Calculated properties

An In atom (neighbours O at 2.11, 2.16, 2.19, 2.30, 2.31 and 2.33 Å; nearest metal Zn at 3.01 Å; 4.56 Å from the defect) at an O vacancy (charge +1; the missing O was bonded to 1 Ga and 2 Zn; nearest metals Zn at 1.8 Å, Ga at 1.9 Å, Zn at 2.3 Å, Zn at 3.5 Å and Zn at 3.6 Å) in non-crystalline In–Ga–Zn oxide with [In]:[Ga]:[Zn] = 1:1:4 was studied in LAK on r2SCAN geometries (remark: a learned potential made the glass; this form is never the stable one in HSE06), where its Ns↑ − Ns↓ in the atom's PAW sphere equals 0.001 electrons, its spin-up minus spin-down p occupancy of the atom's PAW sphere equals 0.002 electrons and its d-orbital spin population in the atom's PAW sphere equals 0.001 electrons.

Within PBE0-D3(BJ)//ωB97X-D3(BJ), the gas-phase dissociative electron attachment e⁻ + TeH(iPr) → TeH⁻ + iPr (remark: not checked against measurements) is found to have a thermochemical threshold at 0 K of 0.01 eV.

a free-standing (110) film of 12 cation layers cut from rock salt (Fm-3m) GaN (bare) was studied in one-shot HSE06 on r2SCAN+rVV10 orbitals and geometries (remark: not checked against measurements), where its energy of the crystal that it was cut from relative to the bulk wurtzite (P63mc) phase equals 971.7 meV per cation.

Ge-Si bond breaking by HF2⁻(aq) in SiGe modeled as a GeH(GeH3)2-SiH3 cluster (3 further explicit waters, etchant at 1 mol/L, direct path with no adduct) was studied in ωB97M-V/C-PCM//B3LYP-D4 (remark: this method missed its lab check; the change with temperature is unreliable; ωB97M-V's barriers for Ge and SiGe are far above those from measured etch rates), where its base-10 logarithm of the per-bond Eyring rate in s⁻¹ at 80 °C and an etchant concentration of 1 mol L⁻¹ equals -15.5.